formula  space group  case  method  remark  formation enthalpy [eV]
AlAuNb  I4mm  neutral vacancy on the Al sublattice, 27-atom supercell, referenced to the pure elements  PET-MAD-S 1.6 (machine-learned potential)  -  1.80
ordered In₀.₅Ga₀.₂₅Al₀.₂₅Sb  Pm  neutral vacancy on the Al sublattice (site 1 of 2), 32-atom supercell, referenced to the pure elements  DFT-PBEsol  doubtful  2.04
Sn3TeSe3  P21/m  neutral Se-on-Te antisite, 28-atom cell, from the pure elements  DFT-PBEsol  -  -0.29
CNb₂S MAX phase  P6₃/mmc  neutral He in an interstitial position, 32-atom supercell, referenced to the pure elements  PET-OMat-S (machine-learned potential)  -  2.35
In2PbMnCl6  R-3  neutral In vacancy, 30-atom cell, from the pure elements  MS0  doubtful: it includes the strain energy of another functional's geometry  1.37
B₂RuW₂  P4/mbm  neutral Ru-on-W antisite defect, 30-atom supercell, referenced to the pure elements  OFR2  doubtful: it includes the strain energy of another functional's geometry  0.13
C₄MoTi₆V  R3m  neutral vacancy on the Ti sublattice (site 1 of 2), 24-atom supercell, referenced to the pure elements  PET-OMat-S (machine-learned potential)  -  4.25
CaH₆IrNa  F-43m  neutral Ir-on-Na antisite defect, 72-atom supercell, referenced to the pure elements  N12  doubtful: it includes the strain energy of another functional's geometry  4.53